Er4 In1 Rh1 [#216] was studied in r²SCAN, where its unscreened Drude plasma frequency ħω_p equals 1.15 eV, its lowest-energy plasmon equals 12.93 eV, its solar-weighted absorptance of an optically thick sample equals 43 %, its visible transmittance T_vis at a film thickness of 10 nm equals 26 % and its mean interband ε″ (800–2500 nm) equals 43. Within r²SCAN, Nb6 O1 [#12] is found to have an unscreened Drude plasma frequency ħω_p of 3.84 eV, a lowest unscreened intraband plasma energy over electric-field directions of 3.22 eV, a lowest-energy plasmon of 10.10 eV, a LSPR quality factor −ε′/ε″ (λ = 633 nm) of 0.06, a solar-weighted absorptance of an optically thick sample of 38 % and a visible transmittance T_vis at a film thickness of 10 nm of 18 %. Au1 Ga3 Mg3 Pt2 [#189] was studied in r²SCAN, where its unscreened Drude plasma frequency ħω_p equals 5.40 eV, its lowest unscreened intraband plasma energy over electric-field directions equals 5.06 eV, its lowest-energy plasmon equals 14.53 eV, its LSPR quality factor −ε′/ε″ (λ = 633 nm) equals 0.85, its solar-weighted absorptance of an optically thick sample equals 27 % and its visible transmittance T_vis at a film thickness of 10 nm equals 23 %. Within r²SCAN, Al1 Mg1 Sc1 Zr1 [#216] is found to have an unscreened Drude plasma frequency ħω_p of 2.71 eV, a lowest-energy plasmon of 4.94 eV, an extent of the optically clear region above the plasmon energy of 0.00 eV, a LSPR quality factor −ε′/ε″ (λ = 633 nm) of 0.22, a solar-weighted absorptance of an optically thick sample of 43 % and a visible transmittance T_vis at a film thickness of 10 nm of 25 %. Within r2SCAN+rVV10, As2 La4 Si1 [#122] is found to have an unscreened Drude plasma frequency ħω_p of 2.05 eV, a lowest-energy plasmon of 12.98 eV, a solar-weighted absorptance of an optically thick sample of 56 %, a visible transmittance T_vis at a film thickness of 10 nm of 45 %, a bandwidth of hyperbolic dispersion of 0.00 eV and a mean interband ε″ (800–2500 nm) of 15. Pd1 Y2 Zn2 [#12] was studied in r²SCAN, where its unscreened Drude plasma frequency ħω_p equals 3.28 eV, its lowest unscreened intraband plasma energy over electric-field directions equals 2.21 eV, its lowest-energy plasmon equals 12.61 eV, its LSPR quality factor −ε′/ε″ (λ = 633 nm) equals 0.86, its solar-weighted absorptance of an optically thick sample equals 35 % and its visible transmittance T_vis at a film thickness of 10 nm equals 38 %. Within r2SCAN+rVV10, ordered Sr0.5Ca0.5Bi2 [#6] is found to have an unscreened Drude plasma frequency ħω_p of 4.63 eV, a lowest unscreened intraband plasma energy over electric-field directions of 1.61 eV, a lowest-energy plasmon of 13.04 eV, a LSPR quality factor −ε′/ε″ (λ = 633 nm) of 0.25, a solar-weighted absorptance of an optically thick sample of 37 % and a visible transmittance T_vis at a film thickness of 10 nm of 29 %. Al2 Pd1 Pt1 [#4] was studied in r²SCAN, where its unscreened Drude plasma frequency ħω_p equals 3.32 eV, its lowest unscreened intraband plasma energy over electric-field directions equals 3.11 eV, its lowest-energy plasmon equals 19.48 eV, its LSPR quality factor −ε′/ε″ (λ = 633 nm) equals 0.10, its solar-weighted absorptance of an optically thick sample equals 46 % and its visible transmittance T_vis at a film thickness of 10 nm equals 30 %. Al1 Au5 [#12] was studied in r²SCAN, where its unscreened Drude plasma frequency ħω_p equals 7.40 eV, its lowest unscreened intraband plasma energy over electric-field directions equals 6.81 eV, its LSPR quality factor −ε′/ε″ (λ = 633 nm) equals 1.6, its solar-weighted absorptance of an optically thick sample equals 24 %, its visible transmittance T_vis at a film thickness of 10 nm equals 38 % and its bandwidth of hyperbolic dispersion equals 0.00 eV. Ca1 In4 Pt2 Y1 [#38] was studied in r²SCAN, where its unscreened Drude plasma frequency ħω_p equals 4.31 eV, its lowest unscreened intraband plasma energy over electric-field directions equals 4.01 eV, its lowest-energy plasmon equals 12.28 eV, its LSPR quality factor −ε′/ε″ (λ = 633 nm) equals 0.03, its solar-weighted absorptance of an optically thick sample equals 42 % and its visible transmittance T_vis at a film thickness of 10 nm equals 24 %. Ni4 Y2 Zn5 [#69] was studied in r²SCAN, where its unscreened Drude plasma frequency ħω_p equals 3.42 eV, its lowest unscreened intraband plasma energy over electric-field directions equals 2.71 eV, its lowest-energy plasmon equals 12.64 eV, its LSPR quality factor −ε′/ε″ (λ = 633 nm) equals 0.23, its solar-weighted absorptance of an optically thick sample equals 39 % and its visible transmittance T_vis at a film thickness of 10 nm equals 30 %. Sr2LaIn3 [Cmmm] was studied in r²SCAN, where its unscreened Drude plasma frequency ħω_p equals 3.52 eV, its lowest unscreened intraband plasma energy over electric-field directions equals 3.16 eV, its lowest-energy plasmon equals 10.30 eV, its LSPR quality factor −ε′/ε″ (λ = 633 nm) equals 0.43, its solar-weighted absorptance of an optically thick sample equals 38 % and its visible transmittance T_vis at a film thickness of 10 nm equals 27 %.